Computed values

## Y3O2 [R-3m]
r²SCAN results
E_form: -2.4 eV/atom

## HfTiS4 [I-4]
LDA+SOC results
remark: doubtful
directionally averaged hole effective mass (harmonic mean): 1.800 m0

## Al6BAs7 [R3m]
evGW0@r²SCAN results
calculated bandgap energy: 1.3 eV

## AlPSe [P21/m]
M11-L results
directionally averaged hole effective mass (harmonic mean): 1.073 m0

## C7H9N [Fdd2]
r²SCAN+D4 results
E_form: -0.1 eV/atom

## Mg4RhPd2Ag [R-3m]
SevenNet-0 (machine-learned potential) results
E_form: -0.6 eV/atom

## In5P2Sb3 [Immm]
HSE results
calculated bandgap energy: 0.0 eV

## gallium vanadate [Cmmm]
PET-OMat-S (machine-learned potential) results
remark: without LO-TO splitting
highest optical phonon frequency at Γ: 767 1/cm

## RuAl2 [I4/mmm], -2% uniaxial strain along [110]
PET-OMAD-S+D3(BJ) (machine-learned potential) results
atomic volume: 13 A^3/atom

## PdAgCuSe4 [Imma]
r²SCAN results
atomic volume: 22 A^3/atom

## CABB double perovskite, at 3 GPa
GGA-PBEsol results
effective mass of electrons: 0.27 m0

## IrPd2NiSi4 [Pm]
GGA-PBEsol results
atomic volume: 14 A^3/atom

## Sn7S3SeTe3 [R3m]
SevenNet-0 (machine-learned potential) results
E_form: -0.4 eV/atom

## Mo3Al2C [P4_132], +1.6% uniaxial strain parallel to [111]
PET-MAD-S 1.6 (machine-learned potential) results
energy relative to the unstrained structure: 3.391 meV/atom
stress along the uniaxial loading direction (positive for tension): 5.102 GPa

## CsHgN3O6 [R3]
PBEsol+D3(BJ) results
effective mass of electrons: 0.35 m0

## P2O2Se [I4/mmm]
GGA-PBEsol results
remark: without LO-TO splitting
highest optical phonon frequency at Γ: 482 1/cm

## SiBi4Se7 [P-3m1]
rVV10 results
E_form: -0.3 eV/atom

## Sn6S2PoTe3 [C2/m]
PET-MAD-S 1.6 (machine-learned potential) results
atomic volume: 31 A^3/atom

## ZrNiGa [P-62m]
SCAN results
average DOS within approximately ±0.2 eV of the Fermi level: 0.349 states/eV per atom

## Mo3WS8 [Imm2]
HSE06+D3(BJ) results
calculated bandgap energy: 1.4 eV

## ZrNi3Ge2Si2 [Pm]
MS0 results
remark: doubtful: it includes the strain energy of another functional's geometry
E_form: -0.3 eV/atom

## Re2GaC [C2/m]
DFT-LDA results
calculated bandgap energy: 0.0 eV

## Ru2Co2Ni [I4mm]
PET-OMat-S (machine-learned potential) results
Hill-averaged shear modulus GH: 121.1 GPa
Hill Young's modulus EH: 302.5 GPa
elastic tensor component C11: 374.3 GPa
elastic tensor component C12: 79.61 GPa
elastic tensor component C13: 153.5 GPa
elastic tensor component C33: 282.8 GPa

## Zr8W [I4/mmm]
GGA-PBEsol results
calculated bandgap energy: 0.0 eV